Relaxed structures from a DFT study of the reaction CO* → C* + O* on Ni-terminated δ-Ni2Si(100) (axes b < a < c) precovered with 5.7 CO per nm²

They can include metastable forms and reference structures, such as a clean host or a free molecule. Learned potentials proposed many of the starting structures, and made any amorphous part.

A slab (C6Ni48O6Si24), relaxed in rev-vdW-DF2 with the first 32 atoms held:
84
Lattice="10.2355 0 0 -0.551 10.2207 0 0 0 22.5" pbc="T T F"
Ni 0.311 1.679 6
Ni 7.85 4.234 6
Ni 5.154 6.789 6
Ni 2.457 9.344 6
Ni 4.737 0.949 6.646
Ni 2.041 3.504 6.646
Ni 9.58 6.059 6.646
Ni 6.883 8.614 6.646
Si 9.008 0.055 6.872
Si 6.311 2.61 6.872
Si 3.615 5.165 6.872
Si 0.918 7.72 6.872
Si 2.542 1.332 7.232
Si -0.155 3.887 7.232
Si 7.384 6.443 7.232
Si 4.687 8.998 7.232
Ni 8.507 2.226 7.459
Ni 5.81 4.782 7.459
Ni 3.114 7.337 7.459
Ni 0.417 9.892 7.459
Ni 6.777 0.401 8.104
Ni 4.081 2.956 8.104
Ni 1.384 5.511 8.104
Ni 8.923 8.067 8.104
Ni 0.762 2.154 8.508
Ni 8.3 4.709 8.508
Ni 5.604 7.264 8.508
Ni 2.907 9.819 8.508
Ni 9.268 0.329 9.154
Ni 6.571 2.884 9.154
Ni 3.874 5.439 9.154
Ni 1.178 7.994 9.154
Si 5.002 1.226 9.299
Si 2.306 3.784 9.292
Si 9.842 6.338 9.299
Si 7.143 8.888 9.306
Si 6.042 5.036 9.735
Si 3.355 7.582 9.735
Si 8.729 2.469 9.796
Si 0.647 10.127 9.796
Ni 2.792 1.596 9.892
Ni 0.096 4.152 9.892
Ni 7.612 6.684 9.895
Ni 4.916 9.238 9.895
Ni 7.18 0.806 10.564
Ni 9.306 8.49 10.564
Ni 4.574 3.462 10.672
Ni 1.862 6.032 10.672
Ni 0.343 1.712 11.055
Ni 7.779 4.249 11.077
Ni 5.087 6.719 11.082
Ni 2.475 9.274 11.077
Ni 4.693 0.908 11.5
Ni 2.02 3.482 11.494
Ni 9.541 6.013 11.501
Ni 6.819 8.547 11.512
Si 2.499 1.271 12.175
Ni 8.467 2.169 12.234
Si 6.23 2.524 12.165
Si 10.022 3.841 12.175
Si 3.537 5.083 12.157
Si 7.343 6.402 12.187
Si 0.837 7.634 12.166
Si 4.649 8.954 12.186
Ni 0.362 9.849 12.234
Si 8.356 10.168 12.181
Ni 5.785 4.76 12.633
Ni 3.094 7.31 12.633
Ni 6.709 0.344 12.951
Ni 3.98 2.855 12.993
Ni 1.289 5.405 12.994
Ni 8.87 7.996 12.951
C 5.962 4.99 14.381
C 3.315 7.5 14.38
C 6.636 0.255 14.716
C 3.75 2.633 14.736
C 1.088 5.157 14.736
C 8.782 7.92 14.716
O 6.06 5.139 15.517
O 3.459 7.606 15.517
O 6.587 0.193 15.863
O 3.59 2.475 15.864
O 0.947 4.984 15.864
O 8.721 7.869 15.863
